Within DFT-HSE06, CuSb31O48 (P1) is found to have a formation energy from the elements of -1.23 eV/atom. Within DFT-r2SCAN, tetragonal AuTaW (P4/mmm) is found to have a formation energy from the elements of -0.10 eV/atom. triclinic F₁₅H₁₅Mg₅O₁₆Zn₁₁ (P1) was studied in DFT-r2SCAN, where its formation energy from the elements equals -2.03 eV/atom. Within DFT-r2SCAN, trigonal La₂O₉Ti₃ (P3̄c1) is found to have a formation energy from the elements of -3.53 eV/atom. hexagonal N₃Sc₂Ti₃ (P6₃/mmc) was studied in DFT-r2SCAN, where its formation energy from the elements equals -1.56 eV/atom. Pd2RhSbTe2 (Pnma) was studied in DFT-PBEsol, where its formation energy from the elements equals -0.40 eV/atom. rhombohedral N₂UZr (R3̄m) was studied in DFT-PBEsol, where its formation energy from the elements equals -1.67 eV/atom. orthorhombic B₄Co₅Ni₃ (Amm2) was studied in DFT-r2SCAN, where its formation energy from the elements equals -0.20 eV/atom.